{"compound": "hexagonal Ge1 Sn1", "space_group": "P6₃mc", "system": "(112̄0) in-plane biaxial strain of -1.2%", "method": "DFT (PBE)", "minimum optical phonon frequency ω_min at the Γ point (imaginary modes negative) [1/cm]": 34.95}